First-principles data

HfO₂:Sc,W (6.25 and 3.12 cat%, respectively) in the monoclinic P21/c phase, zero external stress, random alloy modelled by one Hf₂₉Sc₂WO₆₄ SQS | DFT (LDA) (remark: not checked against measurements) | tr(ε∞)/3 5.09